Calculated properties

zinc germanium nitride (ZnGeN$_{2}$) [I$\bar{4}$2d], neutral oxygen interstitial, 32-atom cell, μ$_{i}$ = μ$_{i}$(pure element) by TM (remark: doubtful: it includes the strain energy of another functional's geometry) → E$_{form}$ 1.74 eV
In$_{3}$GaSe$_{2}$S$_{2}$ [Pm], neutral gallium-on-indium antisite (next to 1 In, 1 S and 2 Se), 32-atom cell, μ$_{i}$ = μ$_{i}$(pure element) by LDA → E$_{form}$ -0.19 eV
Au$_{3}$InGaSn [P2$_{1}$/m], neutral gold vacancy (next to 3 Au, 3 Ga, 3 In and 1 Sn), 24-atom cell, μ$_{i}$ = μ$_{i}$(pure element) by HSE06 (remark: doubtful: it includes the strain energy of another functional's geometry) → E$_{form}$ 0.88 eV
CdZn6Te7 [R3m], neutral Zn vacancy (site 5 of 6), 42-atom cell, from the pure elements by PET-OMAD-S (machine-learned potential) → E$_{form}$ 2.14 eV
FeRhNi$_{6}$ [P$\bar{6}$m2], neutral nickel vacancy (site 2 of 2), 24-atom cell, μ$_{i}$ = μ$_{i}$(pure element) by PET-OMat-S (machine-learned potential) → E$_{form}$ 1.49 eV
Pt$_{5}$InBi [P4/mmm], neutral platinum-on-bismuth antisite, 28-atom cell, μ$_{i}$ = μ$_{i}$(pure element) by r²SCAN+SOC (remark: doubtful: it includes the strain energy of another functional's geometry) → E$_{form}$ 0.85 eV
Ti$_{3}$SiO$_{8}$ [Cm], neutral oxygen vacancy (site 3 of 8), 36-atom cell, μ$_{i}$ = μ$_{i}$(pure element) by vdW-DF-C09 (remark: doubtful: it includes the strain energy of another functional's geometry) → E$_{form}$ 6.43 eV
BeCdSn$_{2}$As$_{4}$ [I$\bar{4}$2m], neutral beryllium vacancy, 32-atom cell, μ$_{i}$ = μ$_{i}$(pure element) by vdW-DF3-opt2 (remark: doubtful: it includes the strain energy of another functional's geometry) → E$_{form}$ 1.86 eV
Ga2Al3P3Sb2 [Imm2], neutral P-on-Ga antisite, 30-atom cell, from the pure elements by PBEsol (remark: doubtful: it relaxed to a cell whose proportions differ from the given one's by over 8%) → E$_{form}$ 2.14 eV
GaAl$_{2}$AsSb$_{2}$ [Cm], neutral gallium-on-arsenic antisite, 36-atom cell, μ$_{i}$ = μ$_{i}$(pure element) by HSE06 (remark: doubtful: it includes the strain energy of another functional's geometry) → E$_{form}$ 2.89 eV
Ti3CrPt12 [P4/mmm], neutral Pt vacancy (site 3 of 5), 32-atom cell, from the pure elements by PET-OMat-S (machine-learned potential) → E$_{form}$ 2.01 eV
Ti5NbAl2C4 [P3m1], neutral Ti-on-Al antisite (next to 6 Al, 3 Nb and 3 Ti), 48-atom cell, from the pure elements by PBEsol → E$_{form}$ 1.16 eV
Pb$_{7}$S$_{2}$Se$_{2}$Te$_{3}$ [C2/m], neutral lead vacancy (site 1 of 4), 42-atom cell, μ$_{i}$ = μ$_{i}$(pure element) by r²SCAN+SOC (remark: doubtful: it includes the strain energy of another functional's geometry) → E$_{form}$ 1.97 eV
BaAgAuS$_{2}$ [C2/m], neutral gold vacancy, 30-atom cell, μ$_{i}$ = μ$_{i}$(pure element) by PBEsol → E$_{form}$ 0.82 eV
TiNbWN$_{3}$ [P3m1], neutral titanium-on-tungsten antisite, 24-atom cell, μ$_{i}$ = μ$_{i}$(pure element) by r2SCAN → E$_{form}$ -3.06 eV
Ag$_{7}$Cu [Fm$\bar{3}$m], neutral nitrogen interstitial, 32-atom cell, μ$_{i}$ = μ$_{i}$(pure element) by HSE06 (remark: doubtful: it includes the strain energy of another functional's geometry) → E$_{form}$ 3.71 eV
wurtzite indium nitride [P6$_{3}$mc], neutral nitrogen vacancy, supercell of 36 atoms, under indium-rich conditions by r2SCAN → E$_{form}$ 1.63 eV
ZrPd$_{5}$As [P4/mmm], neutral zirconium self-interstitial, 28-atom cell, μ$_{i}$ = μ$_{i}$(pure element) by MACE-MPA-0 (machine-learned potential) → E$_{form}$ 0.95 eV
LaCoIrGe$_{2}$ [I$\bar{4}$m2], neutral germanium self-interstitial, 25-atom cell, μ$_{i}$ = μ$_{i}$(pure element) by HSE06 (remark: doubtful: it includes the strain energy of another functional's geometry) → E$_{form}$ 3.36 eV
TiCo$_{4}$Al$_{5}$ [P4/mmm], neutral titanium vacancy, 40-atom cell, μ$_{i}$ = μ$_{i}$(pure element) by PBEsol → E$_{form}$ 2.22 eV
silver tantalate (AgTaO$_{3}$) [R$\bar{3}$c], neutral tantalum vacancy, 40-atom cell, μ$_{i}$ = μ$_{i}$(pure element) by PBEsol → E$_{form}$ 12.72 eV
La$_{2}$ScAg [P4mm], neutral scandium-on-silver antisite, 32-atom cell, μ$_{i}$ = μ$_{i}$(pure element) by BEEF-vdW (remark: doubtful: it includes the strain energy of another functional's geometry) → E$_{form}$ 0.98 eV
Zr$_{3}$Ge [P1], neutral zirconium vacancy (4-fold site), supercell of 32 atoms, under zirconium-rich conditions by r2SCAN → E$_{form}$ 2.97 eV
ZrNbRu$_{2}$ [P4/mmm], neutral niobium-on-zirconium antisite, 32-atom cell, μ$_{i}$ = μ$_{i}$(pure element) by r2SCAN → E$_{form}$ 0.99 eV
TaNb$_{2}$WS$_{8}$ [Imm2], neutral sulfur vacancy (site 1 of 4), 24-atom cell, μ$_{i}$ = μ$_{i}$(pure element) by PET-OMat-S (machine-learned potential) (remark: doubtful: it includes the strain energy of another functional's geometry) → E$_{form}$ 3.56 eV
Y$_{6}$Ge$_{2}$BiTe$_{3}$ [C2/m], neutral bismuth-on-tellurium antisite (site 1 of 2), 36-atom cell, μ$_{i}$ = μ$_{i}$(pure element) by BEEF-vdW (remark: doubtful: it includes the strain energy of another functional's geometry) → E$_{form}$ 1.23 eV
Ti$_{4}$P$_{3}$ [I$\bar{4}$3d], neutral titanium self-interstitial, supercell of 28 atoms, under phosphorus-rich conditions by PBEsol → E$_{form}$ 6.42 eV
PdCuSn$_{4}$ [Fmmm], neutral palladium-on-copper antisite, 24-atom cell, μ$_{i}$ = μ$_{i}$(pure element) by PBEsol → E$_{form}$ -1.24 eV
Pb$_{4}$SnSe$_{2}$Te$_{3}$ [Imm2], neutral tellurium vacancy (site 3 of 3), 30-atom cell, μ$_{i}$ = μ$_{i}$(pure element) by WC (remark: doubtful: it includes the strain energy of another functional's geometry) → E$_{form}$ 2.22 eV
Sr2HfPtO6 [C2/m], neutral O vacancy (4-fold site), 30-atom cell, from the pure elements by r²SCAN+D3(BJ) → E$_{form}$ 3.59 eV
GeNb2SiSb2 [P-4m2], neutral Nb-on-Sb antisite, 24-atom cell, from the pure elements by AM05 (remark: doubtful: it includes the strain energy of another functional's geometry) → E$_{form}$ 2.63 eV
Pt3Cu [C2/m], neutral Pt vacancy (next to 12 Pt), 36-atom cell, Pt-rich by HSE06 (remark: doubtful: it includes the strain energy of another functional's geometry) → E$_{form}$ 0.61 eV